First-principles data

r2SCAN+rVV10 predicts that a shorted MIM capacitor with a wurtzite Al₀.₆₇Sc₀.₃₃N(0001) dielectric and Pt(111) electrodes (8 cation planes thick, ordered alloy with zigzag chains of the rarer cation, fcc Pt strained to fit the film, abrupt single-domain model, with 2/3 N added for each outermost cation at its top interface, polarized toward the top interface, at the interface that the polarization points toward) (remark: not checked against measurements) has an areal density of contacts from the film's N to the electrode's Pt of 21.7 per nm², a shortest length of contacts from the film's N to the electrode's Pt of 1.98 Å, a mean length of contacts from the film's N to the electrode's Pt of 2.01 Å, an areal density of contacts from the film's Sc to the electrode's Pt of 10.9 per nm², a shortest length of contacts from the film's Sc to the electrode's Pt of 2.87 Å and a mean length of contacts from the film's Sc to the electrode's Pt of 3.16 Å.